Simulation summary

With rSCAN, we obtain for SnPbSi<sub>2</sub>Ge<sub>4</sub> [Fmm2, orthorhombic] (-4.5% biaxial strain in the (001) plane) a calculated band gap of 0.00 eV.